Computed values

We ran SevenNet-l3i5 (machine-learned potential) on triclinic ZnScTlSSe₃ (No. 1) and found that its lowest optical-branch frequency at the BZ center (negative for an imaginary mode) is 53.03 cm-1. When W2B (I4/mcm) is calculated with PET-OMAD-S (machine-learned potential), the lowest optical-branch frequency at the BZ center (negative for an imaginary mode) is 31.28 cm-1. When tetragonal ScSi₂TaO₈ (No. 119) is calculated with r²SCAN, the lowest optical-branch frequency at the BZ center (negative for an imaginary mode) is 142.3 cm-1, the direction-averaged lattice contribution to the thermal conductivity at 300 K is 15.56 W/mK, the phonon thermal conductivity κ_ph in the plane normal to c at 300 K is 14.98 W/mK, the lattice thermal conductivity κ_L along c at 300 K is 16.72 W/mK and the average lattice thermal conductivity of the isotopically pure crystal at 300 K is 15.59 W/mK. When trigonal lead silver sulfide (PbAg₂S₂) (No. 164) is calculated with PET-MAD-S 1.6 (machine-learned potential), the lowest optical-branch frequency at the BZ center (negative for an imaginary mode) is 46.78 cm-1.